PdF4 (Cmce) was studied in PET-MAD-S 1.6 (machine-learned potential) (remark: doubtful: it includes the strain energy of another functional's geometry), where its ΔEf equals -1.29 eV per atom.

The point defect Ga(Mn) in RbK2Mn2F7 (I4/mmm) (sublattice concentration 1/4) was studied in DFT-r2SCAN (remark: not the ground state; doubtful), where its total magnetization of the cell equals 14 μB.

Cr substituting for Mn in MnGa4 (R-3m) (1 in 6) was studied in BEEF-vdW, where its D(E) averaged from about 0.4 eV below to about 0.4 eV above EF equals 0.352 states/eV per atom, its spin polarization near the Fermi level equals 2.37 %, its total magnetization of the cell equals 0.684 μB and its largest local magnetic moment (spin contribution) equals 1.056 μB.

In experiments on V2O3 (R-3c), the ordered moment is 1.2 μB (for V). Within BEEF-vdW, corundum-type V2O3 (R-3c) is found to have a D(E) averaged from about 0.4 eV below to about 0.4 eV above EF of 0.718 states/eV per atom, a spin polarization near the Fermi level of 87.62 % and a largest local magnetic moment (spin contribution) of 1.896 μB.

Ba4AsSe2 (Cmcm) was studied in r2SCAN+SOC, where its D(E) averaged from about 0.4 eV below to about 0.4 eV above EF equals 0.556 states/eV per atom.

Within DFT-PBEsol, the (110) surface of MgRuNiGa (F-43m) (thickness t = 4.2 Å) is found to have an electron work function of 3.85 eV.

Cs2Pd2CoS4 (Fmmm) was studied in DFT-r2SCAN, where its lattice parameter a equals 6.329 Å, its unit cell dimension b equals 10.23 Å and its c equals 14.66 Å.

Within optB88-vdW, the neutral point defect V(Ge) (site 1 of 2) in Zr2Ge (P31m) (27-site supercell, μ_Ge at the Ge-rich limit) (remark: doubtful: it includes the strain energy of another functional's geometry) is found to have a defect formation energy of 2.94 eV.

Within DFT-r2SCAN, the point defect Ge(N) in chalcopyrite-type CuPN2 (sublattice concentration 1/16) is found to have a c of 7.806 Å, a mean dopant–neighbour distance over the 2 closest atoms of 2.166 Å and a volumetric strain based on volume per atom of 5.995 %.

FeAu4Zn3 (P4/mmm) was studied in PBEsol+DMFT, where its calculated band-gap energy equals 0.00 eV.

A (110) film of Co2ZnSi (thickness ≈ 11 Å, indices referred to the ordered cell, Ir substituted for the outermost Co) was studied in DFT-r2SCAN, where its electron work function equals 4.88 eV.

Within DFT-PBEsol, the (100) surface of PuAl4 (Imma) (thickness t = 4.4 Å) (remark: not the ground state) is found to have a D(E) averaged from about 0.2 eV below to about 0.2 eV above EF of 1.700 states/eV per atom, a spin polarization near the Fermi level of 65.80 % and a largest local magnetic moment (spin contribution) of 5.074 μB.